Q: What does r²SCAN give for Ag2GeTe2Se (010) [Imm2, #44]?
A: The O adsorption energy (r2SCAN) is 1.579 eV, the *OOH adsorption energy ΔE from r2SCAN is 4.01 eV and the ΔE(O*) − ΔE(OOH*) computed with r2SCAN is -2.43 eV.